Q: What does HISS give for Rb5KO2Te in No. 123?
A: The min. optical phonon freq. at Γ (imag. as negative) is 43.39 1/cm.

Task: estimate the LDA result for ZrCu2Sn2 in No. 139.
Answer: min. optical phonon freq. at Γ (imag. as negative) 36.45 1/cm

Q: What does HSE give for Ge3Si7 in No. 44 (+1% uniaxial strain along [010], other dimensions held)?
A: The min. optical phonon freq. at Γ (imag. as negative) is 85.27 1/cm.

Q: What does GGA-PBEsol give for PbCd3Se2Te2 in No. 8?
A: The min. optical phonon freq. at Γ (imag. as negative) is 45.05 1/cm.

Task: estimate the GGA-PBEsol result for HfZrMoRh in No. 216.
Answer: min. optical phonon freq. at Γ (imag. as negative) 157.8 1/cm, λ_ep 0.415 and conduction-electron mean free path at 300 K 7.890 nm

Task: estimate the HISS result for Ta3NbW2 in No. 123.
Answer: min. optical phonon freq. at Γ (imag. as negative) 58.26 1/cm

Task: estimate the SevenNet-0 (machine-learned potential) result for La6As3P in No. 8 (+0.5% uniaxial strain along [100]).
Answer: min. optical phonon freq. at Γ (imag. as negative) 51.65 1/cm

Q: What does GGA-PBEsol give for LiMgGaO3 in No. 44?
A: The min. optical phonon freq. at Γ (imag. as negative) is 217.8 1/cm, the ⟨ε_∞⟩ is 3.717 and the directionally averaged long-wavelength refractive index is 1.928.

Task: estimate the SevenNet-l3i5 (machine-learned potential) result for K2ZnGeO4 in I-4.
Answer: min. optical phonon freq. at Γ (imag. as negative) 86.06 1/cm

Q: What does GGA-PBEsol give for HfRuCoGa in No. 216?
A: The min. optical phonon freq. at Γ (imag. as negative) is 182.9 1/cm.

Task: estimate the rVV10 result for Ga3Al3TeSe2S3 in No. 157 (-1% biaxial strain in the (0001) plane).
Answer: min. optical phonon freq. at Γ (imag. as negative) 65.58 1/cm

Task: estimate the PBE0-1/3 result for NiZrF6 in Fm-3m (+1.5% biaxial strain in the (001) plane, other dimensions held).
Answer: min. optical phonon freq. at Γ (imag. as negative) 56.66 1/cm

Task: estimate the PET-OMat-S (machine-learned potential) result for Cu3Ni3Sn2 in No. 69 (+3% biaxial strain in the (100) plane).
Answer: min. optical phonon freq. at Γ (imag. as negative) 22.05 1/cm

Q: What does HSE give for Ag3Pd in No. 139?
A: The min. optical phonon freq. at Γ (imag. as negative) is 114.7 1/cm.

Q: What does PET-MAD-S 1.6 (machine-learned potential) give for Fr2AsCl5 in I4mm?
A: The min. optical phonon freq. at Γ (imag. as negative) is 48.27 1/cm.

Task: estimate the r²SCAN result for Mg2SnSiN4 in No. 121 (at 15 GPa).
Answer: min. optical phonon freq. at Γ (imag. as negative) 208.4 1/cm, mean phonon thermal conductivity κ_ph at a temperature of 300 K 62.72 W/(m·K), phonon thermal conductivity perpendicular to the c-axis at 300 K 67.82 W/(m·K), κ_L along the c axis at 300 K 52.52 W/(m·K) and isotopically pure lattice thermal conductivity κ_pure at 300 K, averaged over x, y and z 71.08 W/(m·K)

Task: estimate the SevenNet-0 (machine-learned potential) result for Rb2K3LiO2Te in No. 25.
Answer: min. optical phonon freq. at Γ (imag. as negative) 46.99 1/cm

Q: What does GGA-PBEsol give for Al3PAs2 in No. 156 (at 1.5 GPa)?
A: The min. optical phonon freq. at Γ (imag. as negative) is 63.43 1/cm, the mean phonon thermal conductivity κ_ph at a temperature of 300 K is 45.75 W/(m·K), the phonon thermal conductivity perpendicular to the c-axis at 300 K is 49.65 W/(m·K), the κ_L along the c axis at 300 K is 37.96 W/(m·K) and the isotopically pure lattice thermal conductivity κ_pure at 300 K, averaged over x, y and z is 45.75 W/(m·K).

Task: estimate the HSE result for wolframite-type NiMoO4 (-3% biaxial strain in the (001) plane, other dimensions held) (remark: not the ground state).
Answer: min. optical phonon freq. at Γ (imag. as negative) 118.2 1/cm

Task: estimate the GGA-PBEsol result for Rh3Si in No. 140.
Answer: min. optical phonon freq. at Γ (imag. as negative) 70.98 1/cm, basal-plane ρ_e-ph at 300 K 52.89 μΩ cm, c-axis electron-phonon resistivity at 300 K 47.29 μΩ cm, λ_ep 0.432 and conduction-electron mean free path at 300 K 3.565 nm

Q: What does PET-MAD-S 1.6 (machine-learned potential) give for ZnIn2PbCl6 in No. 146?
A: The min. optical phonon freq. at Γ (imag. as negative) is 17.71 1/cm.

Q: What does AM05 give for AgIn2BiI6 in R3?
A: The min. optical phonon freq. at Γ (imag. as negative) is 24.65 1/cm.

Q: What does r²SCAN give for ScCo4Zn in No. 216?
A: The min. optical phonon freq. at Γ (imag. as negative) is 131.4 1/cm.

Q: What does r2SCAN+D4 give for Na2CdI4 in No. 65?
A: The min. optical phonon freq. at Γ (imag. as negative) is 39.84 1/cm, the ⟨ε_∞⟩ is 3.643 and the directionally averaged long-wavelength refractive index is 1.909.